Simulation summary

compound, symmetry, case, functional, result
Co6Ti5Sc, "Immm, orthorhombic", "neutral Ti vacancy (V_Ti) (site 1 of 3), relative to the pure elements, supercell of 24 atoms", r2SCAN, formation energy 3.11 eV
Zn2Ag3CuGe2Se8, "C2, monoclinic", -, PBEsol, formation energy -0.27 eV per atom